Computed values

DFT-r2SCAN run on bare W(100), one impact of a neutral 15 eV He atom, incident along the normal, on a line that passes 0.42 Å from W at the top and 1.76 Å from W 1.5 Å below the top, slab at 0 K, at the moment of the greatest force on the projectile (remark: not checked against measurements; one trajectory, not a mean) finished: potential energy referenced to the undisturbed surface and a distant projectile = 13.16 eV
PBEsol on r²SCAN geometries run on clean Pt(111), one impact of a neutral 4 eV Xe atom, incident angle 45° (0° = normal), undeflected path 1.63 Å from one Pt and 1.95 Å from a second, both in the topmost layer, sample at 0 K, frame with the highest force on the projectile (remark: not checked against measurements; one trajectory, not a mean) finished: potential energy referenced to the undisturbed surface and a distant projectile = 1.12 eV